| Formula | Symmetry | System | Method | Remark | Result |
|---|---|---|---|---|---|
| Al1 N1 | - | Hf-vacancy pair (Hf(Al)–V(Al)), charge -2 | r²SCAN | such values missed their lab check, which had only other elements | average change in aluminum 2p binding energy from its perfect-crystal value for 2 atoms 2.7 Å from the defect center (initial-state approximation) -1.03 eV; initial-state Al 2p core-level binding energy shift relative to the pristine crystal, averaged over 2 atoms at 3.4 Å from the defect center (lower value of 2 inequivalent site types at that distance) -1.35 eV; initial-state Al 2p core-level binding energy shift relative to the pristine crystal for an atom 3.4 Å from the defect center (higher value of 2 inequivalent site types at that distance) -0.59 eV; average change in aluminum 2p binding energy from its perfect-crystal value for 2 atoms 4.0 Å from the defect center (initial-state approximation) -1.38 eV; average change in aluminum 2p binding energy from its perfect-crystal value for 2 atoms 4.2 Å from the defect center (initial-state approximation) -1.33 eV |
| pristine copper (110) substrate | - | Cl atom (in ClH2Si; bonded to Si) of the adsorbed product of the step SiH2Cl2 → SiH2Cl* + Cl*, coverage 0.93 per nm² | PBEsol ΔSCF on r2SCAN+rVV10 geometries | its lab check passed, but had no case like this; the product may have lower forms | Cl 2p3/2 core-level binding energy (CLBE, Fermi-level reference, aligned to one measured peak) 198.95 eV |
| ferroelectric t-PbTiO3(001) (P4mm) between (001)-oriented copper plates with no voltage across them | - | 16 cation planes thick, ending in TiO2 below and PbO above, fcc Cu strained to fit the film, abrupt single-domain model, polarized toward the top interface, reached by spontaneous reversal from the opposite polarity, at the interface that the polarization points away from | r2SCAN+rVV10 | not checked against measurements; the electrode is strained by up to 8.7%; the film reconstructed here | out-of-plane separation Δz between the film's outermost cations and the electrode's terminating plane 2.25 Å; Δz_buckling (first electrode layer) 0.00 Å; Bader charge summed over the near half of the electrode, per interface area 2.82 e/nm²; ⟨q_Bader⟩ of the film's outermost O atoms -1.21 e; furthest extent of the film's oxygen beyond its last cation layer towards the electrode 0.33 Å |
| monoclinic HfO2 | P21/c | Ti on Hf's site next to Zr on Hf's site, charge -1, spin 1/2, about C1 symmetry, nucleus: O with 2 Hf at 2.00 to 2.09 Å and 1 Ti at 2.05 Å, 2.05 Å from the atom with the most spin | r2SCAN on HSE06 geometries | - | ¹⁷O quadrupolar coupling constant CQ 0.82 MHz; atomic spin population (Voronoi partitioning) 0.018 electrons |
| amorphous GaZnO_x (Ga/Zn = 1/5) | - | Zn atom (bonded to 4 O at 1.96 to 2.02 Å), defect-free, quenched sample 7 | HSE06 on r2SCAN geometries | such values missed their lab check; a learned potential made the glass | ⁶⁷Zn C_Q 28.6 MHz |
| hexagonal La2O3 | #164 | F-Sr pair (F(O)–Sr(La)), charge +1, spin 1/2, on the O site with 6 La at a mean 2.73 Å, about C1 symmetry, nucleus: La with 7 O at 2.31 to 2.83 Å, 2.83 Å from the atom with the most spin | PBEsol on HSE06 geometries | a lower, rearranged state exists | atomic spin population (Voronoi partitioning) -0.003 electrons |
| gas-phase dissociative electron attachment e⁻ + W(OMe)3 → W(OMe)2⁻ + OCH3 | - | - | CCSD(T)//ωB97X-D3(BJ) | not checked against measurements | thermodynamic threshold energy at 0 K 3.57 eV |
| vacuum-separated Hf0.5Zr0.5O2 (100) slab containing 6 cation planes and constructed from the non-centrosymmetric orthorhombic structure (space group Pca2_1) | - | polar axis c, Hf and Zr in alternate planes, 1×2 cell, bare, doped with 1 Ca for Hf and 1 O vacancy per 51 Å² cell, dopants in the outermost cation layer at the face with the lower vacuum level before doping | one-shot HSE06 on r2SCAN+rVV10 orbitals and geometries | the same calculation in r2SCAN+rVV10 missed its lab check; the doped film is only metastable with the dopants in the middle; includes a rearrangement of a face with the dopants in the middle | E(Ca at site) − E(Ca at mid-film), negative if favorable -1.240 eV per Ca |
| HCOOH* → CHOH* + O* on Ru(0001) with 1.3 2,3-dimethylbutadiene molecules per nm² preadsorbed | - | 1.59 nm² cell, dmbd: 2,3-dimethylbutadiene | RPBE//rev-vdW-DF2 | - | activation energy from the adsorbed reactant 0.94 eV |
| bare β-Si3N4 (10-10) surface | - | C atom (bonded to 2 C and N) of intact adsorbed aniline, coverage 0.76 per nm² | r2SCAN ΔSCF on r2SCAN+rVV10 geometries | not checked against measurements; at best metastable, as a reacted form is lower; a bond of the surface opens | initial-state part of the C 1s shift (relative to C bonded to N and 2 C in gaseous aniline) 3.13 eV |
| Si | #227 | Pd_Si at the extrinsic Frank partial, Burgers vector 1/3⟨111⟩, line along ⟨110⟩, fault plane (111), core structure: 5/7 ring, with every atom fourfold, one defect per 15.4 Å of line | HSE06 on r2SCAN geometries | not checked against measurements | thermodynamically stable defect charge state at the core, midgap Fermi level 0.00 e; ground-state charge of the defect in bulk material away from the dislocation, EF at the middle of the band gap 0.00 e; charge transition level ε(+2/+1) in the bulk, relative to the VBM 0.07 eV; charge transition level ε(+1/0) in the bulk, relative to the VBM 0.36 eV; charge transition level ε(0/-1) in the bulk, relative to the VBM 0.87 eV |
| splitting of chemisorbed SiI3OCH3 into adsorbed SiI2OCH3 and an iodine adatom on Si-terminated NbSi2(10-12) | - | - | harmonic transition-state theory on r2SCAN+rVV10//rev-vdW-DF2 | the same calculation in rev-vdW-DF2 missed its lab check on barriers; further bonds break past the saddle | 200 °C forward rate constant, log10(k/s⁻¹) 11.0; 300 °C forward rate constant, log10(k/s⁻¹) 11.4; 400 °C forward rate constant, log10(k/s⁻¹) 11.7; lg(k_rev/s⁻¹) at 300 °C, site-normalised, unit coverages -3.8; log10 of the reactive sticking probability at 300 °C -0.3 |
| transfer of one iodine atom from adsorbed Mo(NH3)I2 to the Mo/N-terminated β-Mo2N(001) surface to leave adsorbed Mo(NH3)I | - | - | r2SCAN+rVV10//rev-vdW-DF2 | the same calculation in rev-vdW-DF2 missed its lab check; the saddle has no imaginary mode on a rigid slab; the saddle is mainly another motion than the bond's breaking | activation energy from the adsorbed reactant 0.02 eV |
| Ga2O3 with an amorphous structure | - | O atom (neighbours Ga at 1.91 Å (which has 5 O), Ga at 1.96 Å (4 O), Ga at 1.97 Å (5 O), Ga at 2.14 Å (4 O)), defect-free, quenched sample 5, 1 eV broadening, energy scale calibrated to ZnO's measured peak | LAK with a full core hole on r2SCAN geometries | such values missed their lab check; a learned potential made the glass | leading-edge position of the O K-edge XAS at σ_abs = 0.25 Mb 533.74 eV; center of gravity of the O K-edge absorption from 528 to 548 eV 538.65 eV; energy position of peak 1 of 3 in the O K-edge X-ray absorption near-edge structure 536.2 eV; energy of the 2nd of 3 peaks in the O K-edge XANES 539.4 eV; O K-edge absorption peak energy (3rd of 3 peaks) 544.8 eV |
| the reaction SiH3CH3* → CH3* + SiH3* on Si-terminated hexagonal MoSi2(10-11) | - | - | optB88-vdW//rev-vdW-DF2 | the same calculation in rev-vdW-DF2 missed its lab check | activation energy from the adsorbed reactant 1.84 eV; ETS − E(gas-phase reactant) 1.44 eV |
| CH3CHC(ads) → CH2CHC(ads) + H(ads) on the Ir(100) surface | - | - | harmonic transition-state theory on RPBE//rev-vdW-DF2 | - | 200 °C forward rate constant, log10(k/s⁻¹) 4.8; 300 °C forward rate constant, log10(k/s⁻¹) 6.1; 400 °C forward rate constant, log10(k/s⁻¹) 7.0; lg(k_rev/s⁻¹) at 300 °C, site-normalised, unit coverages 5.5 |
| alpha-Al2O3 | - | C-vacancy pair (C(Al)–V(O)), net spin 0 μB at charge +1 and 1 μB at charge 0, in a metastable form at charge 0 | HSE06 + one-dimensional multiphonon theory | one charge is never the lowest (negative U); from an extrapolated curve; other routes probably dominate; depends on where the coupling is taken; such values missed their lab check badly, and real capture can be far faster | electron capture cross section by direct multiphonon emission at room temperature for the defect in charge state +1 2.7e-18 cm²; electron capture cross section by direct multiphonon emission at 150 K for the defect in charge state +1 3.7e-18 cm²; electron capture cross section by direct multiphonon emission at 450 K for the defect in charge state +1 3.9e-18 cm²; electron capture coefficient Cn at room temperature by direct multiphonon capture, initial charge state +1 5.2e-11 cm³/s; activation energy of the electron capture cross-section near 300 K, charge state +1 0.01 eV |
| amorphous GaZnO_x (Ga/Zn = 5/1) | - | Ga atom (bonded to 4 O at 1.82 to 1.90 Å) (the higher in coupling of 2 such), defect-free, quenched sample 5 | HSE06 on r2SCAN geometries | such values missed their lab check; a learned potential made the glass | ⁷¹Ga quadrupolar coupling constant C_Q 18.7 MHz |
| pristine (111) facet of Ag | - | ordered monolayer of the sulfonic acid C12H26O3S (R-SO3H → RSO3* + ½ H2, R = dodecyl), 4.63 molecules per nm², 1 per cell | BEEF-vdW on rev-vdW-DF2 geometries | not checked against measurements | reaction energy per molecule relative to the uncoated surface and gas-phase molecules (negative = favorable) -1.23 eV; work function Φ of the uncoated substrate 4.65 eV |
| cubic Y2O3 | - | Zr-vacancy pair (Zr(Y)–V(Y)), in the lowest form on its migration path | HSE | a rival form or path lies close; not checked against measurements | relaxation volume ΔV_rel of the -2 charge state, Fermi energy at the valence band edge 3.5 Å³; defect relaxation volume in charge state -2 at EF = E_CBM -5.8 Å³ |
| zinc-blende CdS | #216 | Re substitutional on Cd | r²SCAN | - | QTAIM charge of the Re atom with the defect in the +3 charge state 1.40 e; QTAIM charge of the Re atom with the defect in the +2 charge state 1.27 e; QTAIM charge of the Re atom with the defect in the +1 charge state 1.11 e |
| amorphous GaZnO_x (Ga/Zn = 1/1) | - | O atom (bonded to 2 Ga and 1 Zn; 3.25 Å from the defect) at an O vacancy (charge 0; the missing O was bonded to 1 Ga and 2 Zn; nearest metals Ga at 1.4 Å, Zn at 1.5 Å, Zn at 1.8 Å, Ga at 3.3 Å and Ga at 3.4 Å) | r²SCAN | not checked against measurements; a learned potential made the glass; with the core hole its sign may differ | initial-state ΔBE(O 1s) vs. the O mean in the defect-free film 0.07 eV; initial-state O 1s core-level binding energy shift relative to the same atom in the defect-free structure 0.08 eV |
| fluorinated monoclinic ZrO2(-111), with 18.0 F per nm² | - | reaction Zr* + 4 F* + Zn(C2H5)2(g) → Zr vacancy + ZrF3(C2H5)(g) + ZnF(C2H5)(g) at a top Zr atom (originally bonded to 6 F; already out on the surface, 6.4 Å from its lattice site), in a rebuilt form of the surface, 1.33 nm² cell | rev-vdW-DF2//r2SCAN+rVV10 | r2SCAN+rVV10 missed its lab check on which materials etch; the surface has many rebuilt forms, and lower ones may exist; the surface is metastable, as it has a lower form | overall reaction energy per atom removed 3.13 eV |
| tetragonal SrTiO3 | I4/mcm | Co on Ti's site, charge 0, spin 1/2, about C1 symmetry | DD-PBE0 on HSE06 geometries | some of the distortion may be the host's own | summed spin population Σρ(Co) 0.92 electrons; summed spin population Σρ(O) 0.09 electrons; summed spin population Σρ(Sr) 0.01 electrons; summed spin population Σρ(Ti) -0.01 electrons |